transition-state theory on HSE06-D3(BJ)//r2SCAN+rVV10 predicts that the reaction O-H* + HfCl4 → O-HfCl3* + HCl at a full inhibitor layer of butyltrihydroxysilane (bound by Si(nBu)(OH)3 + H* → SiC4H11O2* + H2O; 2.8 per nm²), less one molecule per cell, on amorphous SiO2 with 4.1 OH per nm² (1.45 nm² cell, gas at 10 Pa) (remark: not checked against measurements; one patch of a glass that a learned potential made; the slab has a lower form; the top may be a constrained point on the way into the layer; with estimated vibrations) has an Arrhenius activation energy for reaction from the adsorbed state (250 °C) of 0.63 eV, a log10 of the forward rate constant from the adsorbed state (s⁻¹) at 250 °C of 7.0, a log10 of the reverse rate constant in s⁻¹ at 250 °C of 8.2 and a log10 of the reactive uptake coefficient at 250 °C of 0.0.
transition-state theory on optB88-vdW//r2SCAN+rVV10 gives the reaction Ru(EtCp)2 → C14H17Ru* + H* (by C-H scission; Ru(EtCp)2 = bis(ethylcyclopentadienyl)ruthenium) at a full inhibitor layer of methanesulfonic acid (bound by MeSO3H → CH3SO3* + ½ H2; 5.7 per nm²) on bare Ru(0001) (1.57 nm² cell, gas at 10 Pa) (remark: not checked against measurements; an inhibitor lifts off the surface, over an unknown barrier; includes a rearrangement of the surface; the inhibitors move aside, over an unknown barrier; with estimated vibrations) an Arrhenius activation energy for reaction from the adsorbed state (250 °C) of 1.70 eV, a log10 of the forward rate constant from the adsorbed state (s⁻¹) at 250 °C of -3.5, a log10 of the reverse rate constant in s⁻¹ at 250 °C of 8.2 and a log10 of the reactive uptake coefficient at 250 °C of -13.4.
transition-state theory on optB88-vdW//r2SCAN+rVV10 gives the reaction Mo(CO)6 → Mo(CO)5* + CO at a full inhibitor layer of butyl(dimethylamino)dimethylsilane (bound by SiMe2(nBu)(NMe2) + H* → SiC6H15* + C2H7N; 2.7 per nm²) on a-Al2O3 with an OH site density of 7.2 sites/nm² (cell footprint 1.11 nm², gas pressure set to 10 Pa) (remark: not checked against measurements; from a constrained structure, not a true saddle; one patch of a glass that a learned potential made; the slab has a lower form; with estimated vibrations) an Arrhenius activation energy for reaction from the adsorbed state (250 °C) of 5.84 eV, a log10 of the forward rate constant from the adsorbed state (s⁻¹) at 250 °C of -44.0 and a log10 of the reactive uptake coefficient at 250 °C of -55.2.
transition-state theory on optB88-vdW//r2SCAN+rVV10 predicts that the reaction Hf(NMe2)4 → C8H23HfN4* + H* (by C-H scission; Hf(NMe2)4 = tetrakis(dimethylamido)hafnium) at a full inhibitor layer of (dimethylamino)trimethylsilane (bound by SiMe3(NMe2) → SiC5H14N* + ½ H2; 2.0 per nm²), less one molecule per cell, on W (110), bare (cell footprint 1.48 nm², gas pressure set to 10 Pa) (remark: not checked against measurements; an unconfirmed saddle; with estimated vibrations) has an Arrhenius activation energy for reaction from the adsorbed state (250 °C) of 0.33 eV, a log10 of the forward rate constant from the adsorbed state (s⁻¹) at 250 °C of 9.9, a log10 of the reverse rate constant in s⁻¹ at 250 °C of 6.0 and a log10 of the reactive uptake coefficient at 250 °C of 0.0.
transition-state theory on optB88-vdW//r2SCAN+rVV10 gives the reaction [C5H7O2]* + Mo(NMe2)4 → NMe2* + [C5H7O2]Mo(NMe2)3 (Mo(NMe2)4 = tetrakis(dimethylamido)molybdenum) at a full inhibitor layer of acetylacetone (enol) (bound by Hacac + NH2* → C5H7O2* + NH3; 3.4 per nm²) on amorphous Si3N4 with 4.3 NH2 and 4.3 NH per nm² (1.16 nm² cell, gas at 10 Pa) (remark: not checked against measurements; from a constrained structure, not a true saddle; its edge-sharing tetrahedra may be unusually reactive; one patch of a glass that a learned potential made; the slab has a lower form; with estimated vibrations) an Arrhenius activation energy for reaction from the adsorbed state (250 °C) of 5.54 eV, a log10 of the forward rate constant from the adsorbed state (s⁻¹) at 250 °C of -40.3 and a log10 of the reactive uptake coefficient at 250 °C of -49.2.
transition-state theory on optB88-vdW//r2SCAN+rVV10 gives the reaction [C4H10N]* + Ru(tmm)(CO)3 → [C4H10N]Ru(tmm)(CO)2* + CO (Ru(tmm)(CO)3 = tricarbonyl(trimethylenemethane)ruthenium) at a full inhibitor layer of butylamine (bound by BuNH2 → C4H10N* + ½ H2; 5.6 per nm²), less one molecule per cell, on clean TiN(100) (cell footprint 1.78 nm², gas pressure set to 10 Pa) (remark: not checked against measurements; a higher saddle may lie on the way; a spectator ligand has slipped on or left its metal; an unconfirmed saddle; its electronic state is in doubt; with estimated vibrations) an Arrhenius activation energy for reaction from the adsorbed state (250 °C) of 2.39 eV and a log10 of the forward rate constant from the adsorbed state (s⁻¹) at 250 °C of -12.1.